Computed values

Compound  Method  Remark  Result
interface of Ge with AlxGa1−xAs (x = 0.8125) on GaAs(110)  HSE06 with spin–orbit coupling  -  Ev(Ge) - Ev(Al0.8125Ga0.1875As) 1.13 eV; theoretical band gap of Ge 0.711 eV; theoretical band gap of Al0.8125Ga0.1875As 1.96 eV
interface of β-(AlxGa1−x)2O3 (x = 0.125) with β-(AlxGa1−x)2O3 (x = 0.75) on β-Al0.5Ga1.5O3(001)  a dielectric-dependent hybrid with spin–orbit coupling  this method failed a lab check: barrier for holes  Ev(β-Al0.25Ga1.75O3) - Ev(β-Al1.5Ga0.5O3) 0.274 eV
interface of InP with Cd0.9375Mg0.0625S0.875Te0.125 on InP(110)  HSE06 with spin–orbit coupling  -  Ev(InP) - Ev(Cd0.9375Mg0.0625S0.875Te0.125) 0.480 eV; theoretical band gap of InP 1.38 eV; theoretical band gap of Cd0.9375Mg0.0625S0.875Te0.125 1.74 eV
interface of InxGa1−xN (x = 0.3125) with In0.0625Al0.875Ga0.0625N on ZnO(0001)  HSE06 with spin–orbit coupling  this method failed a lab check: barrier for holes  Ev(In0.3125Ga0.6875N) - Ev(In0.0625Al0.875Ga0.0625N) 0.716 eV
interface of Si0.0625Ge0.84375Sn0.09375 with Si on Si0.78125Ge0.21875(110)  HSE06 with spin–orbit coupling  -  Ev(Si0.0625Ge0.84375Sn0.09375) - Ev(Si) 1.08 eV; theoretical band gap of Si0.0625Ge0.84375Sn0.09375 0.0546 eV; theoretical band gap of Si 1.06 eV
In0.125Ga0.875N/Al0.5Ga0.5N on GaN(10−10)  HSE06 with spin–orbit coupling  this method failed a lab check: barrier for holes  Ev(In0.125Ga0.875N) - Ev(Al0.5Ga0.5N) 0.421 eV
interface of AlxGa1−xN (x = 0.875) with AlN on Al0.375Ga0.625N(10−10)  HSE06 with spin–orbit coupling  this method failed a lab check: barrier for holes  Ev(Al0.875Ga0.125N) - Ev(AlN) 0.142 eV
interface of InxGa1−xP (x = 0.4375) with ZnS1−xSex (x = 0.5625) on GaAs(110)  HSE06 with spin–orbit coupling  -  Ev(In0.4375Ga0.5625P) - Ev(ZnS0.4375Se0.5625) 0.617 eV; theoretical band gap of In0.4375Ga0.5625P 1.94 eV; theoretical band gap of ZnS0.4375Se0.5625 2.43 eV
interface of GaAs with In0.5Al0.25Ga0.25P on GaAs(001)  HSE06 with spin–orbit coupling  -  Ev(GaAs) - Ev(In0.5Al0.25Ga0.25P) 0.596 eV; theoretical band gap of GaAs 1.30 eV
SrSnO3/AgNbO3 on NdScO3(001)  a dielectric-dependent hybrid with spin–orbit coupling  -  Ev(SrSnO3) - Ev(AgNbO3) -1.41 eV; theoretical band gap of SrSnO3 4.41 eV; theoretical band gap of AgNbO3 2.22 eV
GaN/In0.0625Al0.6875Ga0.25N on GaN(0001)  HSE06 with spin–orbit coupling  this method failed a lab check: barrier for holes  Ev(GaN) - Ev(In0.0625Al0.6875Ga0.25N) 0.380 eV
interface of InxGa1−xN (x = 0.25) with AlxGa1−xN (x = 0.6875) on GaN(0001)  HSE06 with spin–orbit coupling  this method failed a lab check: barrier for holes  Ev(In0.25Ga0.75N) - Ev(Al0.6875Ga0.3125N) 0.671 eV